DFT results

Mg2Zn2S3Se (space group Pm), neutral vacancy on the Mg sublattice (V_{Mg}) (next to 4 S), 32-atom cell, from the pure elements; r2SCAN+rVV10 (remark: doubtful: it includes the strain energy of another functional's geometry); energy of formation 6.43 eV
HfTa2VC3 (space group R3m), neutral vacancy on the C sublattice (v_{C}) (next to 6 Ta), 28-atom cell, from the pure elements; PET-OMat-S (machine-learned potential); energy of formation 0.69 eV
Cd3ZnSe4 (space group Pm), neutral Cd vacancy (site 3 of 3), 32-atom cell, from the pure elements; HSE06 hybrid DFT (remark: doubtful: it includes the strain energy of another functional's geometry); energy of formation 4.42 eV
Al6P3As2Sb (space group Cm), neutral vacancy on the As sublattice (V_{As}) (site 1 of 2), 36-atom cell, from the pure elements; r2SCAN meta-GGA; energy of formation 4.16 eV
InGaAsSb (space group P1), neutral As on the In site (As_{In}) (site 2 of 2), 32-atom cell, from the pure elements; DFT (PBEsol); energy of formation 1.14 eV
La4PtPd3 (space group Pmm2), neutral Pd on the Pt site (Pd_{Pt}), 32-atom cell, from the pure elements; r2SCAN meta-GGA; energy of formation 0.86 eV
Ba2GeTe5 (space group Cm), neutral vacancy on the Ge sublattice (V_{Ge}), 32-atom cell, from the pure elements; vdW-DF (remark: doubtful: it includes the strain energy of another functional's geometry); energy of formation 0.02 eV
Ca4GaSb (space group P4/mmm), neutral Sb vacancy, 24-atom cell, from the pure elements; PET-MAD-S 1.6 (machine-learned potential); energy of formation 4.11 eV
Zr6NO2 (space group Pnnm), neutral vacancy on the N sublattice (V_{N}), 36-atom cell, from the pure elements; r2SCAN+D3(BJ)-ATM; energy of formation 4.04 eV
Rb2OsO2F4 (space group C2/m), neutral vacancy on the Rb sublattice (V_{Rb}), 36-atom cell, from the pure elements; SevenNet-0 (machine-learned potential); energy of formation 3.52 eV
RbMnAs (space group P4/nmm), neutral Mn-on-As antisite, 24-atom cell, from the pure elements; DFT (PBEsol) (remark: doubtful: this method may have relaxed the cell to another structure than the given one); energy of formation 4.66 eV
YScNb2Ge2 (space group P4mm), neutral H interstitial, 24-atom cell, from the pure elements; r2SCAN-L (remark: doubtful: it includes the strain energy of another functional's geometry); energy of formation -0.80 eV